Calculated properties

Compound & System & Theory & Result \\
\hline
gaseous PtMe2(cod)⁺ & doublet, cation of: (1,5-cyclooctadiene)dimethylplatinum & ωB97X-D3(BJ) & net Hirshfeld charge on the Pt atom 0.52 e; q$_{Hirshfeld}$ per Me ligand 0.00 e; Hirshfeld charge on the 1,5-cyclooctadiene ligand 0.48 e; integrated spin density on the Pt atom (Hirshfeld partitioning) 0.45; Hirshfeld spin population on each methyl ligand 0.22; Hirshfeld spin population on the 1,5-cyclooctadiene ligand 0.11 \\
gaseous Pt(MeCp)Me2⁺ & singlet, cation of: dimethyl(methylcyclopentadienyl)platinum & ωB97X-D3(BJ) & net Hirshfeld charge on the Pt atom 0.56 e; Hirshfeld (stockholder) charge of the MeCp moiety 0.52 e; q$_{Hirshfeld}$ per Me ligand -0.03 e \\
gaseous PtO3 & name: platinum trioxide & ωB97X-D3(BJ) & net Hirshfeld charge on the Pt atom 0.77 e; q$_{Hirshfeld}$ per O atom -0.26 e; integrated spin density on the Pt atom (Hirshfeld partitioning) 0.58; Hirshfeld atomic spin population of each O 0.47 \\
gaseous Pt(MeCp)Me⁻ & doublet, rearranged, anion of: methyl(methylcyclopentadienyl)platinum & ωB97X-D3(BJ) & net Hirshfeld charge on the Pt atom 0.03 e; integrated spin density on the Pt atom (Hirshfeld partitioning) 0.69 \\
gaseous PtCp(OH) & name: (cyclopentadienyl)(hydroxo)platinum & ωB97X-D3(BJ) & net Hirshfeld charge on the Pt atom 0.26 e; net Hirshfeld charge on the C₅H₅ ligand 0.00 e; Hirshfeld (stockholder) charge of coordinated OH -0.26 e \\
gaseous PtCl(CO)2⁻ & singlet, anion of: dicarbonylchloroplatinum & ωB97X-D3(BJ) & net Hirshfeld charge on the Pt atom 0.04 e; net Hirshfeld charge on the Cl atom -0.56 e; Hirshfeld charge on each CO ligand -0.24 e \\